{"formula": "α-cristobalite SiO₂(101) slab bearing 4.9 single silanols (≡Si-OH) per square nanometer of surface", "case": "band of the Hf-O stretch of OH bonded to Hf (one mode per cell) at the reacting site after the step Hf-O-H* + AlMe3 → Hf-O-AlMe2* + CH4 (earlier: HfCl4 binds at O-H and loses Cl as HCl, then H2O replaces the grafted group's Cl with OH, releasing HCl (three times)), 1.6 nm² cell", "xc": "r2SCAN+rVV10", "remark": "not checked against measurements; the product may have lower forms; less sure, as it couples to atoms that were held", "infrared intensity (per cell, field normal to the surface) [km/mol]": 0.1}